PET-MAD-S 1.6 (machine-learned potential) predicts that the yttrium silver germanide YAg₃Ge (P4mm) has a bulk elastic modulus of 81 GPa.